| compound | space group | functional | total magnetic moment per atom [μB per atom] |
|---|---|---|---|
| Bi2O2Te | I4/mmm | r2SCAN | 0.00 |
| K<sub>2</sub>LiCuF<sub>4</sub> | P4/mmm | r2SCAN | 0.00 |
| NaZr<sub>2</sub>Cd<sub>2</sub>C | P-3m1 | r2SCAN | 0.00 |
| double perovskite Ca<sub>2</sub>ScNbO<sub>6</sub> | - | r2SCAN | 0.00 |
| Sr2Pt2Cd | Immm | PBE | 0.00 |
| Ba<sub>2</sub>IrH | P3m1 | r2SCAN | 0.00 |
| Sc<sub>2</sub>Os | I4/mmm | PBE | 0.00 |
| NaScHfO<sub>4</sub> | Pmc2<sub>1</sub> | r2SCAN | 0.00 |
| Na2SrCaAs2 | P4/nmm | r2SCAN+rVV10 | 0.00 |
| Ti<sub>2</sub>NbMo<sub>2</sub>Cu<sub>3</sub> | P4/mmm | r2SCAN | 0.00 |
| AlReO4 | C2/m | PBE | 0.00 |
| Th2COSe | P63mc | r2SCAN+rVV10 | 0.00 |